Calculated properties

Task: estimate the r²SCAN result for a Ga atom (bonded to 5 O at 1.86 to 2.23 Å) in amorphous GaZnO_x (Ga/Zn = 1/1) (sample 4, generated by quenching, no defect introduced) (remark: such values missed their lab check; a learned potential made the glass).
Answer: quadrupole coupling C_Q of ⁷¹Ga -16.4 MHz and field-gradient asymmetry η 0.78

Task: estimate the PBEsol on HSE06 geometries result for a defect pair of the Al vacancy and substitutional Ca on the Al site in sapphire (Al2O3) (charge -3, spin 1/2, about C1 symmetry, nucleus: Al with 6 O at 1.83 to 1.98 Å, 1.83 Å from the atom with the most spin) (remark: the isotropic part lacks core polarization).
Answer: isotropic ²⁷Al hyperfine coupling a -19.4 MHz and axial ²⁷Al hyperfine coupling b (A∥ = a + 2b) 0.64 MHz

Task: estimate the HSE06+D3(BJ)//r2SCAN+rVV10 result for 6-atom Cu cluster on clean Si(100), p(2×2) asymmetric-dimer reconstruction (lowest total energy among the structures sampled, no cluster-surface reaction) (remark: the same calculation in r2SCAN+rVV10 missed its lab check; may include a change of the surface itself; an atom lies within the surface; includes the cost of raising sunken adatoms to the surface; the intact adatom is only metastable).
Answer: binding energy per atom against isolated adatoms (positive if bound) 0.32 eV

Q: What does RPBE ΔSCF on r2SCAN+rVV10 geometries give for a surface Ti atom (bonded to 8 Si, and to F of the adsorbate; 0.1 Å above the adsorbate-free surface's top heavy atom) beside reacted CF2 (split into CF (on Si and Ti) and F (on Ti)) on bare TiSi2 (001) substrate (C54 phase) (adsorbate coverage of 0.64 per nm²) (remark: its lab check passed, but had no case like this; the thin slab distorts; the surface is metastable, as it has a lower form; other products may be lower)?
A: The core-level Ti 2p3/2 binding-energy shift (relative to the substrate's own line) is 1.14 eV.

Q: What does PBEsol on HSE06 geometries give for substitutional Pd on the Hf site in monoclinic HfO2 (charge -3, spin 1/2, about C1 symmetry, nucleus: Pd with 4 O at 2.09 to 2.26 Å, part of the defect and with the most spin) (remark: transition-metal guests' couplings missed their lab check; the orbital term is left out, and may be large)?
A: The isotropic ¹⁰⁵Pd hyperfine coupling a is 81.8 MHz and the axial ¹⁰⁵Pd hyperfine coupling b (A∥ = a + 2b) is 39.9 MHz.

Q: What does HSE give for substitutional Au on the Ga site in wurtzite GaN (charge 0, spin 1, about Cs symmetry, nucleus: Ga with 4 N at 1.94 to 1.95 Å, 3.24 Å from the atom with the most spin, mean of 2 alike) (remark: the ground state is unsure)?
A: The quadrupole coupling eQVzz/h of ⁶⁹Ga is 6.89 MHz, the field-gradient asymmetry η is 0.29, the net spin on the atom (in its Voronoi cell) is -0.001 electrons, the net s spin on the atom (in its PAW sphere) is -0.003 electrons, the net p spin on the atom (in its PAW sphere) is -0.004 electrons and the net d spin on the atom (in its PAW sphere) is 0.005 electrons.

Q: What does r²SCAN give for a Zn atom (bonded to 4 O; 3.77 Å from the defect) at interstitial H (charge -1; as a hydroxyl; nearest metals Zn at 2.3 Å, Zn at 2.5 Å, Zn at 2.7 Å, In at 2.7 Å and In at 2.7 Å) in amorphous InZnO_x (In/Zn = 1/3) (remark: not checked against measurements; a learned potential made the glass; it may ionize in a larger cell; metals trap two of the electrons, and in HSE06 such forms are almost never as stable as charge +1; without the cell's charged background, about 0.2 eV higher per unit of positive charge; with the core hole its sign may differ)?
A: The initial-state Zn 1s binding-energy shift (relative to its element's mean in the defect-free film) is 0.01 eV and the initial-state Zn 1s binding-energy shift (relative to the same atom without the defect) is -0.07 eV.

Q: What does binary-encounter-Bethe (BEB) theory on G0W0 levels//ωB97X-D3(BJ) give for gaseous ScCl3(C2H4) (name: trichloro(ethylene)scandium) (remark: not checked against measurements)?
A: The total electron-impact ionization cross section at 100 eV is 18.2 Å², the total electron-impact ionization cross section at 200 eV is 14.2 Å², the total electron-impact ionization cross section at 500 eV is 8.18 Å² and the total electron-impact ionization cross section at 1000 eV is 4.92 Å².

Q: What does r2SCAN ΔSCF on r2SCAN+rVV10 geometries give for a Zr atom (in a molecule with no bond to the surface; bonded to 4 N) of intact adsorbed Zr(NMe2)4 on α-cristobalite SiO2(101) with OSiMe3 and OH coverages of 2.4 and 2.4 nm⁻² (adsorbate coverage of 0.61 per nm²) (remark: not checked against measurements; one of several forms of this termination; less sure for a transition metal in a compound)?
A: The core-level Zr 3d5/2 binding-energy shift (relative to Zr bonded to 4 N in gaseous Zr(NMe2)4) is -0.64 eV, the initial-state part of the Zr 3d5/2 shift (relative to Zr bonded to 4 N in gaseous Zr(NMe2)4) is -0.02 eV and the final-state (screening) part of the Zr 3d5/2 shift (relative to Zr bonded to 4 N in gaseous Zr(NMe2)4) is -0.62 eV.

Q: What does r²SCAN give for an O atom (bonded to 4 In; 2.32 Å from the defect) at an O vacancy (charge +2; the missing O was bonded to 4 In; nearest metals In at 1.8 Å, In at 2.4 Å, In at 2.9 Å, In at 3.0 Å and Zn at 3.2 Å) in amorphous InZnO_x (In/Zn = 5/1) (remark: not checked against measurements; a learned potential made the glass; without the cell's charged background, about 0.2 eV higher per unit of positive charge; with the core hole its sign may differ)?
A: The initial-state O 1s binding-energy shift (relative to its element's mean in the defect-free film) is 0.32 eV and the initial-state O 1s binding-energy shift (relative to the same atom without the defect) is 0.21 eV.

Task: estimate the rev-vdW-DF2//r2SCAN+rVV10 result for the removal of one surface atom as RhI3(g) on I-covered Rh(111) at a coverage of 5.4 I atoms/nm², starting from the clean surface (surface area of 0.75 nm² per cell) (remark: not checked against measurements; an upper bound; r2SCAN+rVV10's magnetism here may be an artefact).
Answer: removal energy (at the easiest site found, with any ligands taken from the surface) 8.73 eV

Task: estimate the PW6B95-D3(BJ)//ωB97X-D3(BJ) result for the gas-phase addition Mo((CH3)3CN)2Cl2 + Si2H6 → Mo(SiH3NC(CH3)3)((CH3)3CN)(SiH3)Cl2 (remark: not checked against measurements).
Answer: reaction enthalpy at 298 K -61.5 kJ/mol